DFT results

When Ra2BaPtPo2 in P-3m1 is calculated with r²SCAN+rVV10, the ρ is 7.80 g/cc, the decomposition energy (negative if stable) is 88 meV atom⁻¹ and the E_coh is 4.13 eV/atom.
When monoclinic Hg2Ge2B4O11 in #5 is calculated with GGA-PBE, the ρ is 1.74 g/cc and the E_coh is 5.31 eV/atom.
When orthorhombic TiBaSe3 in #33 is calculated with r²SCAN, the ρ is 5.31 g/cc, the decomposition energy (negative if stable) is 3 meV atom⁻¹, the E_coh is 4.62 eV/atom and the DOS at EF is 0.04 per eV per atom.
When monoclinic Hg3K2Ge2Te8 in #5 is calculated with r²SCAN+rVV10, the ρ is 5.75 g/cc and the E_coh is 2.53 eV/atom.
We ran r²SCAN on tetragonal ZnMgNa2N2 in #115 and found that its ρ is 3.50 g/cc, its decomposition energy (negative if stable) is 71 meV atom⁻¹ and its E_coh is 2.75 eV/atom.
We ran r²SCAN on rhombohedral Cu11S8 in #160 (non-spin-polarized) and found that its ρ is 5.24 g/cc, its E_coh is 3.73 eV/atom and its DOS at EF is 0.616 per eV per atom.
When cubic BaNaF3 in #221 is calculated with GGA-PBE, the ρ is 4.63 g/cc, the decomposition energy (negative if stable) is 153 meV atom⁻¹ and the E_coh is 4.56 eV/atom.
When tetragonal PdFeLiF6 in #102 is calculated with r²SCAN, the ρ is 4.41 g/cc and the E_coh is 4.08 eV/atom.
When triclinic SnAuF8 in #1 (non-spin-polarized) is calculated with r²SCAN, the ρ is 5.56 g/cc and the E_coh is 3.14 eV/atom.
When Cs2Rb2PtAg2 in I212121 is calculated with r²SCAN, the ρ is 4.74 g/cc and the E_coh is 1.96 eV/atom.
We ran r²SCAN on cubic TaNa3S4 in #217 and found that its ρ is 3.43 g/cc, its decomposition energy (negative if stable) is 37 meV atom⁻¹ and its E_coh is 4.19 eV/atom.
We ran r²SCAN on hexagonal Ga2Co3Y in #191 and found that its ρ is 7.57 g/cc, its decomposition energy (negative if stable) is 76 meV atom⁻¹, its E_coh is 4.31 eV/atom and its DOS at EF is 0.56 per eV per atom.
We ran r²SCAN on BaNi5Si3 in Cmcm and found that its ρ is 6.52 g/cc, its decomposition energy (negative if stable) is -3 meV atom⁻¹, its E_coh is 4.90 eV/atom and its DOS at EF is 0.46 per eV per atom.
When L12 Pt3Fe in #221 is calculated with r²SCAN, the ρ is 18.17 g/cc, the decomposition energy (negative if stable) is -32 meV atom⁻¹, the E_coh is 5.73 eV/atom and the DOS at EF is 0.73 per eV per atom. When it is measured, the density is 18.42 g/cm³ (isoferroplatinum, calculated from X-ray cell).
When trigonal Ir2Ta4B11 in #164 (non-spin-polarized) is calculated with GGA-PBE, the ρ is 12.38 g/cc, the E_coh is 7.30 eV/atom and the DOS at EF is 0.20 per eV per atom.
We ran r²SCAN on monoclinic AlCuSi2N4 in #7 and found that its ρ is 4.26 g/cc, its decomposition energy (negative if stable) is 85 meV atom⁻¹ and its E_coh is 5.57 eV/atom.